Crystal & Symmetry & Theory & Remark & Result \\
\hline
rhombohedral Y$_3$N$_2$ & R$\bar{3}$m, No. 166 & r2SCAN+rVV10 & - & modulus of rigidity (G) 50 GPa; E 128 GPa \\
R-3m HgIn(01-12) on Fd-3m Si(111), fit 2 & - & r2SCAN+rVV10 with HSE06 band edges & this method failed a lab check: a barrier's change between two metals on one substrate & Φ$_{Bn}$ 0.563 eV; Φ$_{Bp}$ 0.553 eV \\